Relaxed structures from a DFT study of CH3NCH2 adsorbed on Si-terminated Mo3Si(110) precovered with 11.8 O per nm²

They can include metastable forms and reference structures, such as a clean host or a free molecule. Learned potentials proposed many of the starting structures, and made any amorphous part.

A slab (C2H5Mo48NO16Si24), relaxed in rev-vdW-DF2 with the first 32 atoms held:
96
Lattice="11.9807 0 0 -3.9936 11.2955 0 0 0 22.5" pbc="T T F"
Si 5.99 0 6
Si 9.984 1.412 6
Si 1.997 2.824 6
Si 5.99 4.236 6
Si -1.997 5.648 6
Si 1.997 7.06 6
Si 5.99 8.472 6
Si -1.997 9.884 6
Mo 0.499 0.706 6.865
Mo 3.494 0.706 6.865
Mo -0.499 3.53 6.865
Mo 8.486 3.53 6.865
Mo 4.493 6.354 6.865
Mo 7.488 6.354 6.865
Mo 0.499 9.178 6.865
Mo 3.494 9.178 6.865
Mo 7.987 0.706 7.729
Mo 5.99 2.118 7.729
Mo 3.994 3.53 7.729
Mo 1.997 4.942 7.729
Mo 0 6.354 7.729
Mo -1.997 7.766 7.729
Mo 7.987 9.178 7.729
Mo 5.99 10.589 7.729
Mo 1.498 2.118 8.594
Mo 10.483 2.118 8.594
Mo 6.489 4.942 8.594
Mo 9.485 4.942 8.594
Mo 2.496 7.766 8.594
Mo 5.491 7.766 8.594
Mo -1.498 10.589 8.594
Mo 1.498 10.589 8.594
Si 0.028 4.255 9.43
Si 0.004 0.018 9.482
Si 3.972 1.445 9.471
Si 7.951 2.853 9.481
Si 3.959 5.685 9.454
Si 8.032 7.049 9.482
Si 0.01 8.43 9.454
Si 4.019 9.862 9.476
Mo 9.429 0.655 10.341
Mo 6.484 0.775 10.3
Mo 5.43 3.523 10.328
Mo 2.529 3.585 10.268
Mo 1.452 6.319 10.422
Mo -1.476 6.414 10.369
Mo -2.556 9.156 10.369
Mo 6.533 9.209 10.355
Mo 10.018 3.51 11.023
Mo 6.056 6.29 11.041
Mo 0.01 10.565 11.005
Mo 2.097 9.276 11.127
Mo 2.026 0.659 11.226
Mo 0.011 2.122 11.195
Mo 4.077 7.713 11.225
Mo 8.022 4.92 11.324
Mo 7.464 2.058 12.069
Mo 4.503 2.192 12.127
Mo 0.463 4.738 12.09
Mo 3.577 4.963 12.104
Mo -0.512 7.943 12.087
Mo 4.489 10.592 12.131
Mo 7.513 10.679 12.107
Mo 8.601 7.684 12.223
Si 2.118 2.808 12.715
Si 1.921 7.168 12.75
Si 6.092 8.406 12.827
O 11.314 1.253 13.099
O 7.323 3.877 13.071
Si 9.886 2.084 13.201
Si 6.059 4.95 13.247
O 8.966 5.817 13.171
O 3.457 6.833 13.234
O 2.625 10.034 13.152
Si 1.282 11.019 13.191
O -2.575 11.095 13.154
Si -1.256 10.114 13.276
O 5.828 1.285 13.448
Si 10.126 4.653 13.35
O 8.629 1.022 13.49
O 4.748 3.957 13.538
O 2.041 4.285 13.521
O 5.975 9.953 13.509
O -1.86 8.57 13.587
O 0.768 7.757 13.702
O -0.424 5.305 13.777
N 6.943 7.539 14.127
O 0.007 10.646 14.246
O 9.859 3.313 14.328
C 6.481 6.207 14.607
H 7.793 9.311 14.956
H 7.286 5.756 15.212
H 5.603 6.354 15.262
C 7.477 8.311 15.273
H 8.345 7.778 15.688
H 6.705 8.416 16.053

A slab (C2H5Mo48NO16Si24), relaxed in rev-vdW-DF2 with the first 32 atoms held:
96
Lattice="11.9807 0 0 -3.9936 11.2955 0 0 0 22.5" pbc="T T F"
Si 5.99 0 6
Si 9.984 1.412 6
Si 1.997 2.824 6
Si 5.99 4.236 6
Si -1.997 5.648 6
Si 1.997 7.06 6
Si 5.99 8.472 6
Si -1.997 9.884 6
Mo 0.499 0.706 6.865
Mo 3.494 0.706 6.865
Mo -0.499 3.53 6.865
Mo 8.486 3.53 6.865
Mo 4.493 6.354 6.865
Mo 7.488 6.354 6.865
Mo 0.499 9.178 6.865
Mo 3.494 9.178 6.865
Mo 7.987 0.706 7.729
Mo 5.99 2.118 7.729
Mo 3.994 3.53 7.729
Mo 1.997 4.942 7.729
Mo 0 6.354 7.729
Mo -1.997 7.766 7.729
Mo 7.987 9.178 7.729
Mo 5.99 10.589 7.729
Mo 1.498 2.118 8.594
Mo 10.483 2.118 8.594
Mo 6.489 4.942 8.594
Mo 9.485 4.942 8.594
Mo 2.496 7.766 8.594
Mo 5.491 7.766 8.594
Mo -1.498 10.589 8.594
Mo 1.498 10.589 8.594
Si 0.028 4.246 9.45
Si 0.001 8.443 9.423
Si 0.031 0.022 9.496
Si 3.956 1.447 9.486
Si 7.939 2.841 9.475
Si 3.974 5.675 9.454
Si 8.024 7.056 9.476
Si 3.994 9.867 9.5
Mo 9.426 0.653 10.341
Mo 6.469 0.767 10.305
Mo 5.445 3.532 10.315
Mo 2.507 3.596 10.328
Mo 1.464 6.343 10.33
Mo -1.485 6.404 10.336
Mo 6.524 9.216 10.348
Mo -2.562 9.153 10.371
Mo 10.02 3.475 10.982
Mo 0.006 10.532 11.02
Mo 6.073 6.29 11.051
Mo 0.008 2.103 11.218
Mo 4.109 7.716 11.208
Mo 2.074 9.203 11.208
Mo 8.032 4.901 11.338
Mo 2.074 0.635 11.367
Mo -0.493 7.856 12.019
Mo 7.44 2.045 12.09
Mo 4.565 2.166 12.108
Mo 3.587 5 12.123
Mo 4.498 10.597 12.135
Mo 7.495 10.645 12.113
Mo 0.465 5.015 12.172
Mo 8.573 7.632 12.212
Si 1.913 2.958 12.719
Si 1.94 7.171 12.724
Si 6.105 8.383 12.826
O 11.362 1.229 13.118
O 7.346 3.87 13.097
O 2.827 1.712 13.248
Si 9.952 2.1 13.186
Si 10.197 4.668 13.206
Si 6.072 4.937 13.249
O 9.022 5.826 13.21
O 2.654 10.014 13.194
O -2.613 10.917 13.162
Si 1.295 10.978 13.212
O 3.457 6.847 13.264
Si -1.24 9.999 13.272
O 8.679 1.074 13.499
O 5.832 1.24 13.489
O 4.753 3.945 13.521
O 5.97 9.93 13.511
O 2.003 4.359 13.586
O 0.581 6.721 13.565
O -1.785 8.435 13.579
N 6.966 7.519 14.125
O 0.045 10.481 14.248
O 10.02 3.38 14.281
C 6.494 6.192 14.613
H 7.847 9.285 14.931
H 7.298 5.736 15.213
H 5.619 6.347 15.269
C 7.517 8.293 15.261
H 8.38 7.752 15.676
H 6.752 8.418 16.044

A slab (Mo48O16Si24), relaxed in rev-vdW-DF2 with the first 32 atoms held:
88
Lattice="11.9807 0 0 -3.9936 11.2955 0 0 0 22.5" pbc="T T F"
Si 5.99 0 6
Si 9.984 1.412 6
Si 1.997 2.824 6
Si 5.99 4.236 6
Si -1.997 5.648 6
Si 1.997 7.06 6
Si 5.99 8.472 6
Si -1.997 9.884 6
Mo 0.499 0.706 6.865
Mo 3.494 0.706 6.865
Mo -0.499 3.53 6.865
Mo 8.486 3.53 6.865
Mo 4.493 6.354 6.865
Mo 7.488 6.354 6.865
Mo 0.499 9.178 6.865
Mo 3.494 9.178 6.865
Mo 7.987 0.706 7.729
Mo 5.99 2.118 7.729
Mo 3.994 3.53 7.729
Mo 1.997 4.942 7.729
Mo 0 6.354 7.729
Mo -1.997 7.766 7.729
Mo 7.987 9.178 7.729
Mo 5.99 10.589 7.729
Mo 1.498 2.118 8.594
Mo 10.483 2.118 8.594
Mo 6.489 4.942 8.594
Mo 9.485 4.942 8.594
Mo 2.496 7.766 8.594
Mo 5.491 7.766 8.594
Mo -1.498 10.589 8.594
Mo 1.498 10.589 8.594
Si 0.028 4.251 9.426
Si 0.017 8.438 9.443
Si 0.003 0.025 9.473
Si 3.972 1.444 9.464
Si 7.946 2.85 9.485
Si 3.985 5.673 9.472
Si 8.003 7.044 9.483
Si 4.022 9.869 9.474
Mo 9.427 0.658 10.348
Mo 6.49 0.774 10.305
Mo 2.518 3.585 10.272
Mo -1.458 6.42 10.346
Mo -2.543 9.15 10.344
Mo 6.534 9.234 10.316
Mo 5.428 3.517 10.355
Mo 1.451 6.323 10.415
Mo 10.026 3.521 11.025
Mo 0.014 10.564 11.007
Mo 2.098 9.274 11.123
Mo 2.022 0.644 11.213
Mo 0.011 2.111 11.197
Mo 6.051 6.314 11.16
Mo 4.051 7.713 11.188
Mo 8.099 4.948 11.314
Mo 7.507 2.029 12.089
Mo 4.456 2.14 12.15
Mo 0.446 4.754 12.086
Mo 3.466 4.955 12.145
Mo 8.609 7.713 12.138
Mo -0.494 7.937 12.071
Mo 7.531 10.68 12.104
Mo 4.528 10.572 12.153
Si 2.075 2.782 12.711
Si 6.209 8.407 12.73
Si 5.936 4.428 12.802
Si 1.927 7.226 12.758
O 11.333 1.248 13.109
O -2.563 11.091 13.147
Si 9.909 2.08 13.221
O 7.374 3.798 13.234
O 8.911 5.864 13.15
O 3.455 6.844 13.221
O 2.64 10.007 13.153
Si 1.292 10.985 13.199
Si -1.258 10.098 13.283
O 5.831 1.251 13.444
Si 10.078 4.69 13.351
O 8.668 0.999 13.514
O 1.975 4.251 13.542
O 4.639 3.824 13.612
O -1.869 8.559 13.555
O 5.975 9.841 13.568
O -0.476 5.378 13.729
O 0.759 7.76 13.717
O 0.01 10.621 14.246
O 9.891 3.331 14.319
